First-principles data

When a Re-for-Al substitution in alpha-Al$_2$O$_3$ (net spin 1 μB at charge -3 and 0 μB at charge -4) is calculated with HSE06 (remark: one charge is never the lowest (negative U); an unsure charge correction; such energies were too low in their lab check), the E$_{abs}$ for electron photoemission to the conduction band from q = -4 (vertical) is 2.56 eV and the photon energy of vertical emission on hole capture at charge -4, if radiative is 5.56 eV.
When the reaction Cu(P(CH3)3)Cp(g) + 23/2 O3(g) → Cu(s) + P(CH3)3(g) + 4 CO2(g) + CO(g) + 23/2 O2(g) + 5/2 H2O(g) is calculated with rev-vdW-DF2 (remark: this method missed its lab check, putting depositions too far uphill), the reaction energy from total electronic energies is -38.66 eV, the reaction Gibbs energy at 200 °C with all gaseous species at partial pressures of 1 bar is -43.65 eV, the reaction Gibbs energy at 300 °C with all gaseous species at partial pressures of 1 bar is -44.72 eV and the reaction Gibbs energy at 400 °C with all gaseous species at partial pressures of 1 bar is -45.77 eV.
When the Hf-Mg pair (Hf$_\text{Si}$–Mg$_\text{Si}$) in quartz (O$_2$Si) (P3$_2$21, trigonal) (charge -1, spin 1/2, about C1 symmetry, nucleus: Hf with 5 O at 1.92 to 2.39 Å, part of the defect, 2.01 Å from the atom with the most spin) is calculated with HSE06 (remark: HSE06, which gave the structure, may spread the hole too far; the isotropic part lacks core polarization), the isotropic hyperfine coupling constant of ¹⁷⁷Hf is -18.0 MHz and the axial part (A∥ − A$_{iso}$)/2 of the ¹⁷⁷Hf hyperfine tensor is 5.78 MHz.
We ran ωB97M-V//ωB97X-D3(BJ) on gaseous Co(vtms)(CO)2 (name: dicarbonyl(vinyltrimethylsilane)cobalt) (remark: not checked against measurements) and found that its adiabatic ionisation potential (AIP) is 6.43 eV.
We ran rev-vdW-DF2//r2SCAN+rVV10 on the ZrN(100) surface carrying 1.2 adsorbed oxygen atoms per nm², with no adsorbates beforehand (0.84 nm² cell) (remark: a rebuilt layer, which a real surface needn't reach) and found that its surface work function is 3.99 eV and its ΔΦ relative to the unmodified surface is 1.27 eV.
When cyclo[CCHCHCHCH] adsorbed on Ir(211) precovered with 5.5 O per nm² (1.09 nm² cell) is calculated with RPBE//rev-vdW-DF2 (remark: the same calculation in rev-vdW-DF2 missed its lab check on clean surfaces), the ΔE$_{form}$ (ref. CH$_4$(g) and H$_2$(g)) is 7.00 eV and the ΔΔE_ads vs. clean surface (positive = weaker binding) is 0.93 eV.
When the ligand transfer O* + CH3COCl → O-CO(CH3)* + Cl*, which hands Cl to a top Mo atom (originally bonded to 6 O) on adsorbate-free α-MoO$_3$(010) (1.29 nm² cell) is calculated with RPBE//r2SCAN+rVV10 (remark: not checked against measurements; the slab may be too thin), the ΔE‡ relative to the adsorbed state is 1.72 eV, the transition state energy with respect to the separated reactants is 2.01 eV, the reverse barrier is 0.43 eV and the effective activation energy E$_a$,eff (largest uphill climb from any state to a later one) is 2.01 eV.
When gaseous ZnPh (name: phenylzinc) is calculated with binary-encounter-Bethe (BEB) theory on G0W0 levels//ωB97X-D3(BJ) (remark: not checked against measurements), the total electron ionization cross section at 50 eV is 16.7 Å², the total electron ionization cross section at 70 eV is 17.5 Å², the total electron ionization cross section at 100 eV is 17.1 Å², the total electron ionization cross section at 200 eV is 13.8 Å², the total electron ionization cross section at 500 eV is 8.41 Å² and the total electron ionization cross section at 1000 eV is 5.24 Å².
When the 102 O atoms in amorphous In-Ga-Zn-O (In:Ga:Zn = 2:3:1) (defect-free, quenched sample 4) is calculated with HSE06 on r2SCAN geometries (remark: such values missed their lab check; a learned potential made the glass), the site-averaged absolute value of C_Q for ¹⁷O (all O sites) is 4.54 MHz, the average magnitude of C_Q(¹⁷O) for the 72 O atoms bonded to 3 metals is 5.18 MHz and the average magnitude of C_Q(¹⁷O) for the 29 O atoms bonded to 4 metals is 2.94 MHz.
We ran r²SCAN on a Zn atom (bonded to 4 O; 2.82 Å from the defect) at an O vacancy holding two H (charge 0; as two H on metals; the missing O was bonded to 2 Ga and 1 Zn; nearest metals Zn at 1.7 Å, Ga at 1.9 Å, Ga at 2.1 Å, Ga at 3.1 Å and Zn at 3.3 Å) in amorphous In-Ga-Zn-O (In:Ga:Zn = 1:2:1) (remark: not checked against measurements; a learned potential made the glass; with the core hole its sign may differ) and found that its initial-state chemical shift of the Zn 1s binding energy from its mean in the defect-free film is -0.17 eV and its defect-induced initial-state shift in the Zn 1s binding energy of the same atom is 0.16 eV.
We ran PBEsol ΔSCF on HSE06 geometries on an O atom (bonded to 2 Si at 1.61 to 1.63 Å with an angle of 143°; 4.8 Å from the defect's centre; 1.1 Å into the amorphous SiO2 from the Si0.75Ge0.25/SiO2 interface at the channel's upper face) at a Si vacancy with added 3 H (charge 0; spin moment 1 μB; 2.9 Å into the Si0.75Ge0.25 from the Si0.75Ge0.25/SiO2 interface at the channel's upper face) in a stack of HfO$_2$/SiO$_2$ gate stack on Si$_{0.75}$Ge$_{0.25}$(001) biaxially strained to Si (remark: atoms' shifts narrowly missed their lab check; one small model of the interface; the alloy is an ordered stand-in; the mean of any spin-split line) and found that its O 1s binding energy shift with respect to the average peak position within the amorphous SiO$_2$ on top of the channel without the defect is -0.49 eV.
We ran r2SCAN+rVV10 on 2H-MoS2 (P63/mmc) with Sn on 4.17% of the Mo sites (7.7×10²⁰ cm⁻³) (bulk layered crystal, periodic array of neutral dopants, at the undoped r2SCAN+rVV10 lattice, a competing form, site symmetry -6m2) (remark: not checked against measurements) and found that its ΔE relative to the preferred form with site symmetry mm2 is 0.03 eV, its interatomic distance from Sn averaged over its first nearest neighbors (1NN) is 2.528 Å, its off-centre displacement of tin is 0.00 Å and its net magnetic moment per dopant is 1.98 Bohr magnetons.
We ran r²SCAN on a non-defective In-O bond near the Al$_2$O$_3$-on-In$_{0.5}$Ga$_{0.5}$As(001) interface (cation-terminated) (0.5 Å into the amorphous Al2O3 from interface 1, the upper cation-terminated (001) face of In0.5Ga0.5As against Al2O3, total charge 0, reaction: among the atoms of In-O + H2, a step that breaks As-In, As-In, Ga-O, In-O and H-H and forms In-O, In-O, Ga-H and O-H) (remark: one path at one site in one model; a more direct path may be much lower; not checked against measurements) and found that its ΔE‡ (forward) is 0.55 eV.
When cobalt substituting for ruthenium at the Σ9 (221)[1$\bar{1}$0] symmetric tilt grain boundary in CsCl-type RuAl (one solute atom per 0.80 nm²) is calculated with RPBE (remark: not checked against measurements), the energy of the solute at its most stable segregation site minus that on a substitutional site in bulk RuAl is 0.15 eV.
We ran optB88-vdW//rev-vdW-DF2 on the dissociation step *SiH$_3$SiH$_2$SiH$_2$ → *SiH$_2$SiH$_2$ + *SiH$_3$ on the (110) facet of CoSi$_2$ terminated by both Co and Si (remark: the same calculation in rev-vdW-DF2 missed its lab check; a bond is so stretched that an adsorbate may be little more than its pieces; the barrier may be far too high, as the path may not begin at the reactant's lowest pose; no saddle, as the path falls straight to the products) and found that its peak energy of the proposed reaction pathway with respect to the adsorbed reactant is 0.39 eV.
We ran transition-state theory with Eckart tunneling on ωB97M-V//ωB97X-D3(BJ) on the gas-phase ligand exchange Ni(dmap)2 + Si2H6 → NiH(dmap) + CH3N(CH3)CH2CH(CH3)OSiH2SiH3 (dmap: 1-dimethylamino-2-propoxide) (remark: not checked against measurements; needs a change of spin, so may be far slower; a path in another spin may be far faster) and found that its log10 of the high-pressure-limit rate constant (cm³ molecule⁻¹ s⁻¹) for the triplet pathway at 100 °C is -17.4, its log10 of the high-pressure-limit rate constant (cm³ molecule⁻¹ s⁻¹) for the triplet pathway at 200 °C is -15.8, its log10 of the high-pressure-limit rate constant (cm³ molecule⁻¹ s⁻¹) for the triplet pathway at 300 °C is -15.5 and its log10 of the high-pressure-limit rate constant (cm³ molecule⁻¹ s⁻¹) for the triplet pathway at 400 °C is -15.4.